DFT results

Crystal; Symmetry; Case; Functional; Result
Rb2 S2 Se1 Si1; No. 12; -; r2SCAN+rVV10; "m_h* (∥ b) 1.2 m0; m_h at 11° to the (001) plane normal 1.7 m0; hole band mass in a direction inclined at 11° to [100] 4.3 m0"
Pt2 Rh1 Y1; No. 123; -; r²SCAN; "reflectance dip wavelength 570 nm; reflectivity at the dip 42 %"
Na4 Np3 S8 Ti1; No. 166; Np-237 Mossbauer data; r²SCAN; Np isomer shift δ (vs. NpAl2) 18 mm/s
Pd6InTe2; P-62m; -; r²SCAN; "zz component of the In electric-field-gradient tensor in its principal axis system -1.41 ×10²¹ V/m²; η_Q(In) 0.00; abs(C_Q) for In 26.3 MHz; highest-frequency In NQR line 4.38 MHz; zz component of the Te electric-field-gradient tensor in its principal axis system 0.46 ×10²¹ V/m²; η_Q(Te) 0.00"